Calculated properties

bare C54-TiSi2(001), surface Ti atom (bonded to 8 Si, and to O of the adsorbate; level with the adsorbate-free surface's top heavy atom; one of 2 alike) beside intact adsorbed SO2, coverage 0.64 per nm²; r2SCAN+rVV10 (remark: the thin slab distorts; the surface is metastable, as it has a lower form; at best metastable, as a reacted form is lower); shortest bond length Ti-Si: 2.55 Å; longest bond length Ti-Si: 2.91 Å; bond length Ti-O (to the adsorbate): 2.33 Å
MgZn$_{7}$Se$_{8}$ (F$\bar{4}$3m, No. 216), substitutional P impurity at the Zn site, ordered alloy, 24g site with 4-fold Se coordination, mean distance 2.46 Å, atoms exchanged with the pure elemental phases; r2SCAN with HSE06 band edges (remark: not checked against measurements); formation energy with Fermi level in mid gap: 3.58 eV; most stable charge with Fermi level in mid gap: 1 e
TS3 structure for aqueous F⁻ cleavage of the Si-N bond of the SiCN cluster model SiF$_{3}$-NHCH$_{3}$, 3 further explicit waters, etchant at 1 mol/L, associative path; at this point: 3 H transfers; ωB97M-V/SMD//B3LYP-D4; Si-N Wiberg bond order (bond to the leaving group): 0.56; intrinsic atomic orbital charge on the central Si: 1.95 e; intrinsic atomic orbital charge on the leaving N: -0.76 e
beta-Ga$_{2}$O$_{3}$, substitutional Li impurity at the Ga site, charge 0, spin 1, on the Ga site with 4 O at a mean 1.84 Å, about C1 symmetry, nucleus: Ga with 6 O at 1.92 to 2.08 Å, 4.41 Å from the atom with the most spin; HSE06 (remark: the isotropic part lacks core polarization); principal ⁶⁹Ga hyperfine value (smallest in size): -27.4 MHz; principal ⁶⁹Ga hyperfine value (middle in size): -28.0 MHz; principal ⁶⁹Ga hyperfine value (largest in size): -28.4 MHz
the gas-phase ion-pair formation e⁻ + AsH(NEtMe)2 → AsH(NEtMe)⁻ + NEtMe⁺ (rearranged) + e⁻; PBE0-D3(BJ)//ωB97X-D3(BJ) (remark: not checked against measurements); thermochemical threshold energy at 0 K: 6.57 eV
sublimation 1/2 Mn2(C7H12N3)2(C5H5)2(s) → MnC12H17N3(g) (C7H12N3 has SMILES C1CN=C2[N-]CCCN2C1), molecular crystal, sp. gr. P$\bar{1}$, Z(primitive) = 1; rev-vdW-DF2 (remark: this method missed its lab check on differences between like compounds; the crystal's bond lengths may be wrong, to judge by measurements); change in zero-point energy on sublimation: -3.9 kJ/mol
amorphous ZrO2 on amorphous Al2O3, O atom (bonded to 1 H at 1.01 Å, 1 Al at 1.82 Å and 1 Zr at 2.41 Å; bonded to the added H; 1.0 Å into the amorphous Al2O3 from the interface) at interstitial H (charge +1; 1.8 Å into the amorphous Al2O3 from the interface) in a stack; HSE06 ΔSCF (remark: atoms' shifts narrowly missed their lab check; one small model of the interface; includes this model's interface dipole); core-level O 1s binding-energy shift (relative to the mean line inside the amorphous ZrO2 without the defect): 2.22 eV
parallel bilayer of WSi2N4 with its upper layer shifted 1/6 of the cell's long diagonal from AbBcBbA AbBcBbA stacking, under a vertical pressure of 8 GPa, sites lettered from the bottom, anions in capitals, AbBcBbA BcCaCcB is at 1/3; r2SCAN+rVV10 (remark: not checked against measurements); energy (enthalpy) relative to AbBcBbA BcCaCcB stacking: 116.74 meV per unit cell; interlayer spacing between the facing atomic planes: 2.791 Å; electrostatic potential step (vacuum above minus below): 97.0 mV
4H-SiC(000$\bar{1}$) surface with each topmost C atom capped by one H atom, adsorbed atomic O, areal coverage of 1.02 per square nanometer; r2SCAN on r2SCAN+rVV10 geometries (remark: at best metastable, as a reacted form is lower; a bond of the surface opens); shift of the vacuum level by the adsorbate (relative to the adsorbate-free surface): 0.31 eV
non-crystalline In–Ga–Zn oxide with [In]:[Ga]:[Zn] = 2:3:1, Ga atom (bonded to 4 O; 2.51 Å from the defect) at interstitial H (charge -1; as H on metal; nearest metals Ga at 1.7 Å, Zn at 1.7 Å, Ga at 2.5 Å, In at 3.5 Å and In at 3.6 Å); r2SCAN (remark: such values missed their lab check; a learned potential made the glass; usually not the lowest form at this charge; includes a lasting rearrangement of the glass); quadrupole coupling C_Q of ⁷¹Ga: -22.6 MHz; field-gradient asymmetry η: 0.83
bare Ag(100) following oxygen adsorption, 6.0 × 10¹⁴ cm⁻² O added, simulation cell with a 1.33 nm² cross-section parallel to the surface; r2SCAN+rVV10 (remark: this method missed its lab check on level shifts); work function: 5.10 eV; change in work function from the unmodified surface: 0.83 eV
aqueous cleavage of the Ga-O bond of Ga(OH)2(H2O)-OIn(OH)2(H2O) (a cluster model of an oxide of In, Ga, Zn or Sn, such as IGZO or ITO) by H2O2 (keeping its O-O bond), 3 additional explicit water molecules, 1 M etchant, pathway in which the metal first binds the incoming group; PBE0-D3(BJ)/SMD//B3LYP-D4 (remark: this method missed its lab check; the change with temperature is unreliable; the metal has fewer neighbors than in many solids, so may react far more easily than its film; the metal may hold too few waters; ωB97M-V's barriers on metals are below measured ones; forms with a further bridge, which can be much lower, were left out); log10 of the Eyring rate per bond in s⁻¹ (80 °C, 1 mol/L of etchant): 6.0